Calculated properties

| Crystal | Symmetry | System | Method | Result |
|---|---|---|---|---|
| CaLaSi$_{2}$ | Amm2 | - | DFT-r2SCAN | formation energy -0.7 eV per atom |
| Al$_{4}$AsS$_{3}$ | I4/mmm | under uniaxial strain of +3.6% in the [001] direction | HSEsol | calculated band gap 0.0 eV |